* gallium zinc oxide (amorphous, 1 Ga per 5 Zn), Zn atom (bonded to 4 O; 3.90 Å from the defect) at an O vacancy (charge +2; the missing O was bonded to 1 Ga and 3 Zn; nearest metals Zn at 2.3 Å, Zn at 2.4 Å, Zn at 2.5 Å, Ga at 3.1 Å and Zn at 3.4 Å): LAK on r2SCAN geometries (remark: such values missed their lab check; a learned potential made the glass; includes a lasting rearrangement of the glass) nuclear quadrupole coupling constant C_Q of ⁶⁷Zn 17.2 MHz
* indium zinc oxide (amorphous, 1 In per 3 Zn), Zn atom (bonded to 4 O; to 3 O without the defect; 3.92 Å from the defect) at interstitial H (charge +1; as a hydroxyl; nearest metals Zn at 2.4 Å, Zn at 2.5 Å, In at 2.6 Å, In at 2.9 Å and Zn at 2.9 Å): HSE06 on r2SCAN geometries (remark: such values missed their lab check; a learned potential made the glass; includes a lasting rearrangement of the glass) nuclear quadrupole coupling constant C_Q of ⁶⁷Zn 30.7 MHz
* gallium zinc oxide (amorphous, 1 Ga per 2 Zn), Zn atom (bonded to 4 O; 3.34 Å from the defect) at an O vacancy holding one H (charge -1; as H on metal; the missing O was bonded to 1 Ga and 3 Zn; nearest metals Zn at 1.8 Å, Zn at 1.9 Å, Ga at 2.3 Å, Zn at 2.4 Å and Zn at 3.3 Å): LAK on r2SCAN geometries (remark: such values missed their lab check; a learned potential made the glass; metals trap two of the electrons, and in HSE06 such forms are almost never as stable as charge +1; includes a lasting rearrangement of the glass) nuclear quadrupole coupling constant C_Q of ⁶⁷Zn -18.8 MHz
* amorphous In-Zn oxide (In:Zn = 1:1), Zn atom (bonded to 4 O; 2.94 Å from the defect) at an O vacancy (charge +2; the missing O was bonded to 2 In and 2 Zn; nearest metals Zn at 2.4 Å, In at 2.5 Å, Zn at 2.7 Å, In at 2.8 Å and Zn at 2.9 Å): r2SCAN (remark: such values missed their lab check; a learned potential made the glass; the sign means little, as η is near 1) nuclear quadrupole coupling constant C_Q of ⁶⁷Zn -22.0 MHz, quadrupolar asymmetry 0.96
* a-InGaZnO (In:Ga:Zn = 1:3:6), Zn atom (bonded to 4 O at 1.93 to 2.00 Å), quenched structure 8, no defects: LAK on r2SCAN geometries (remark: such values missed their lab check; a learned potential made the glass) nuclear quadrupole coupling constant C_Q of ⁶⁷Zn 12.8 MHz
* amorphous In-Ga-Zn oxide (In:Ga:Zn = 1:4:1), Zn atom (bonded to 4 O; 3.61 Å from the defect) at an O vacancy holding two H (charge 0; as two H on metals; the missing O was bonded to 2 Ga and 1 Zn; nearest metals Ga at 1.8 Å, Ga at 2.4 Å, Zn at 2.6 Å, Ga at 3.0 Å and Ga at 3.6 Å): r2SCAN (remark: such values missed their lab check; a learned potential made the glass; includes a lasting rearrangement of the glass) nuclear quadrupole coupling constant C_Q of ⁶⁷Zn -21.4 MHz, quadrupolar asymmetry 0.88
* amorphous In-Ga-Zn oxide (In:Ga:Zn = 5:1:6), Zn atom (bonded to 4 O; 2.85 Å from the defect) at an O vacancy holding one H (charge +1; as H on metal; the missing O was bonded to 2 In and 2 Zn; nearest metals In at 1.8 Å, In at 2.1 Å, Zn at 2.4 Å, Zn at 2.7 Å and Zn at 2.9 Å): HSE06 on r2SCAN geometries (remark: such values missed their lab check; a learned potential made the glass; includes a lasting rearrangement of the glass; the sign means little, as η is near 1) nuclear quadrupole coupling constant C_Q of ⁶⁷Zn 13.6 MHz
* a-InGaZnO (In:Ga:Zn = 2:1:2), Zn atom (bonded to 4 O at 1.93 to 2.03 Å) (the higher in coupling of 2 such), quenched structure 6, no defects: LAK on r2SCAN geometries (remark: such values missed their lab check; a learned potential made the glass) nuclear quadrupole coupling constant C_Q of ⁶⁷Zn 18.9 MHz
* a-InGaZnO (In:Ga:Zn = 1:1:2), Zn atom (bonded to 4 O at 1.90 to 2.00 Å), quenched structure 8, no defects: LAK on r2SCAN geometries (remark: such values missed their lab check; a learned potential made the glass) nuclear quadrupole coupling constant C_Q of ⁶⁷Zn -10.7 MHz
* indium zinc oxide (amorphous, 5 In per 1 Zn), Zn atom (bonded to 4 O; 2.51 Å from the defect) at interstitial H (charge -1; as a hydroxyl; nearest metals Zn at 2.5 Å, Zn at 2.6 Å, In at 2.7 Å, In at 2.7 Å and In at 2.8 Å): r2SCAN (remark: such values missed their lab check; a learned potential made the glass; it may ionize in a larger cell; metals trap two of the electrons, and in HSE06 such forms are almost never as stable as charge +1) nuclear quadrupole coupling constant C_Q of ⁶⁷Zn -7.1 MHz, quadrupolar asymmetry 0.84
* amorphous In-Ga-Zn oxide (In:Ga:Zn = 2:1:3), Zn atom (bonded to 4 O; 3.93 Å from the defect) at an O vacancy (charge +2; the missing O was bonded to 2 In and 2 Zn; nearest metals Zn at 2.1 Å, In at 2.3 Å, In at 2.3 Å, Zn at 2.4 Å and Zn at 3.5 Å): HSE06 on r2SCAN geometries (remark: such values missed their lab check; a learned potential made the glass; the sign means little, as η is near 1) nuclear quadrupole coupling constant C_Q of ⁶⁷Zn -17.3 MHz
* gallium zinc oxide (amorphous, 1 Ga per 1 Zn), Zn atom (bonded to 4 O; 3.78 Å from the defect) at an O vacancy (charge +2; the missing O was bonded to 2 Ga and 1 Zn; nearest metals Ga at 3.0 Å, Zn at 3.0 Å, Ga at 3.0 Å, Ga at 3.0 Å and Ga at 3.7 Å): LAK on r2SCAN geometries (remark: such values missed their lab check; a learned potential made the glass; includes a lasting rearrangement of the glass) nuclear quadrupole coupling constant C_Q of ⁶⁷Zn 13.9 MHz
* a-InGaZnO (In:Ga:Zn = 1:3:2), Zn atom (bonded to 4 O; 2.63 Å from the defect) at interstitial H (charge +1; as a hydroxyl; nearest metals Zn at 2.2 Å, Zn at 2.4 Å, In at 2.6 Å, Zn at 2.6 Å and Ga at 2.9 Å): r2SCAN (remark: such values missed their lab check; a learned potential made the glass) nuclear quadrupole coupling constant C_Q of ⁶⁷Zn 35.5 MHz, quadrupolar asymmetry 0.07
* a-InGaZnO (In:Ga:Zn = 3:2:1), Zn atom (bonded to 5 O at 1.92 to 2.32 Å), quenched structure 4, no defects: LAK on r2SCAN geometries (remark: such values missed their lab check; a learned potential made the glass) nuclear quadrupole coupling constant C_Q of ⁶⁷Zn -11.5 MHz
* amorphous Ga-Zn oxide (Ga:Zn = 2:1), Zn atom (bonded to 3 O; 3.89 Å from the defect) at an O vacancy holding two H (charge +2; as one H on metal and a hydroxyl; the missing O was bonded to 2 Ga and 1 Zn; nearest metals Ga at 1.8 Å, Ga at 1.9 Å, Zn at 3.2 Å, Ga at 3.4 Å and Ga at 3.5 Å): HSE06 on r2SCAN geometries (remark: such values missed their lab check; a learned potential made the glass) nuclear quadrupole coupling constant C_Q of ⁶⁷Zn 44.4 MHz
* gallium zinc oxide (amorphous, 5 Ga per 1 Zn), Zn atom (bonded to 4 O at 1.92 to 2.24 Å), quenched structure 4, no defects: LAK on r2SCAN geometries (remark: such values missed their lab check; a learned potential made the glass; the sign means little, as η is near 1) nuclear quadrupole coupling constant C_Q of ⁶⁷Zn -20.5 MHz
* a-InGaZnO (In:Ga:Zn = 3:1:1), Zn atom (bonded to 5 O; 2.06 Å from the defect) at an O vacancy with one H 4.0 Å away (charge -1; as H on metal; the missing O was bonded to 2 In and 2 Zn; the metals nearest to the vacant site are Ga at 1.6 Å, In at 1.6 Å, Zn at 2.1 Å, Ga at 3.2 Å and Zn at 3.4 Å): LAK on r2SCAN geometries (remark: such values missed their lab check; a learned potential made the glass; it may ionize in a larger cell; metals trap two of the electrons, and in HSE06 such forms are almost never as stable as charge +1) nuclear quadrupole coupling constant C_Q of ⁶⁷Zn -36.0 MHz
* indium zinc oxide (amorphous, 1 In per 5 Zn), Zn atom (bonded to 4 O; 2.66 Å from the defect) at interstitial H (charge +1; as a hydroxyl; nearest metals Zn at 2.2 Å, Zn at 2.3 Å, Zn at 2.4 Å, Zn at 2.5 Å and Zn at 2.6 Å): r2SCAN (remark: such values missed their lab check; a learned potential made the glass; the sign means little, as η is near 1) nuclear quadrupole coupling constant C_Q of ⁶⁷Zn 19.7 MHz, quadrupolar asymmetry 1
* a-InGaZnO (In:Ga:Zn = 4:1:1), Zn atom (bonded to 4 O; 3.59 Å from the defect) at an O vacancy holding one H (charge -1; as H on metal; the missing O was bonded to 2 In, 1 Ga and 1 Zn; nearest metals Zn at 2.0 Å, In at 2.2 Å, In at 2.3 Å, Ga at 2.5 Å and Ga at 3.3 Å): HSE06 on r2SCAN geometries (remark: such values missed their lab check; a learned potential made the glass; it may ionize in a larger cell; metals trap two of the electrons, and in HSE06 such forms are almost never as stable as charge +1; the sign means little, as η is near 1) nuclear quadrupole coupling constant C_Q of ⁶⁷Zn -23.8 MHz
* a-InGaZnO (In:Ga:Zn = 1:1:4), Zn atom (with a share of the trapped electrons; neighbours O at 1.94, 1.96 and 2.13 Å; nearest metal Zn at 2.53 Å; 1.61 Å from the defect) at an O vacancy (charge 0; the missing O was bonded to 1 In and 2 Zn; nearest metals Zn at 1.6 Å, Zn at 1.7 Å, In at 1.8 Å, Zn at 2.8 Å and In at 3.0 Å): r2SCAN (remark: such values missed their lab check; a learned potential made the glass) nuclear quadrupole coupling constant C_Q of ⁶⁷Zn 14.3 MHz, quadrupolar asymmetry 0.47
* amorphous In-Zn oxide (In:Zn = 1:2), Zn atom (bonded to 4 O at 1.94 to 2.04 Å), defect-free, quenched sample 3: r2SCAN with semicore states (remark: such values missed their lab check; a learned potential made the glass) nuclear quadrupole coupling constant C_Q of ⁶⁷Zn 36.4 MHz
* a-InGaZnO (In:Ga:Zn = 1:2:1), Zn atom (bonded to 4 O; 2.49 Å from the defect) at interstitial H (charge -1; as a hydroxyl; nearest metals Zn at 2.5 Å, Zn at 2.5 Å, Ga at 2.6 Å, Ga at 2.6 Å and Ga at 2.9 Å): LAK on r2SCAN geometries (remark: such values missed their lab check; a learned potential made the glass; metals trap two of the electrons, and in HSE06 such forms are almost never as stable as charge +1; includes a lasting rearrangement of the glass; the sign means little, as η is near 1) nuclear quadrupole coupling constant C_Q of ⁶⁷Zn 10.8 MHz
* a-InGaZnO (In:Ga:Zn = 5:1:3), Zn atom (bonded to 4 O; 3.96 Å from the defect) at an O vacancy with one H 2.5 Å away (charge -1; as H on metal; the missing O was bonded to 2 In, 1 Ga and 1 Zn; the metals nearest to the vacant site are In at 1.8 Å, In at 1.9 Å, In at 2.7 Å, In at 3.3 Å and Ga at 3.6 Å): LAK on r2SCAN geometries (remark: such values missed their lab check; a learned potential made the glass; it may ionize in a larger cell; metals trap two of the electrons, and in HSE06 such forms are almost never as stable as charge +1) nuclear quadrupole coupling constant C_Q of ⁶⁷Zn 13.4 MHz